According to DFT (r2SCAN), CsAlTe3 (space group P21/c) has a non-SOC r2SCAN band gap of 1.54 eV. At the r2SCAN+rVV10 shifted to the HSE06 gap level, C5H5ClN2 (space group P21/c) shows a photon energy hν at the 1 per micron onset of direct absorption of 4.06 eV, a calculated E_onset − E_g of 0.18 eV, a photon energy hν at the 10 per micron onset of direct absorption of 4.13 eV, a direct optical absorption coefficient α at λ = 589 nm of 0.00 per μm and a η_max of an ideal 0.5 μm thick solar cell (direct transitions only) of 0.0 %. At the r2SCAN+U level, CsCuFeF6 (space group P-1) shows an E above hull of 0.0 meV per atom and a density ρ of 4.32 g/cc. At the r2SCAN+rVV10 level, Ta10TeSe3 (space group P4mm) shows a minimum Ta–Se interatomic distance of 2.68 Å, a Ta–Ta nearest-neighbor distance of 2.84 Å and a minimum Ta–Te interatomic distance of 2.85 Å.